With PET-OMAD-S (machine-learned potential), we obtain for the (0001) surface of KMo3S3 in P63/m (10.9 Å film) a surface energy γ of 0.97 J/m2.

Calculations on NiAs-type chromium monotelluride with GGA-PBE yield a magnetization M of 1.88 Bohr magnetons per atom. Measurements on it find a saturation moment per atom of 1.2 μB.

Calculations on N5 Sc4 Y1 in I4/m with GGA-PBE (remark: doubtful: it includes the strain energy of another functional's geometry) yield a formation enthalpy of -1.90 eV atom⁻¹.

With GGA-PBE, we obtain for the Pb2 S2 Sn1 Te1(11$\bar{2}$0) surface in P3m1 (4.3 Å slab) a conduction band minimum below the vacuum level of 3.28 eV.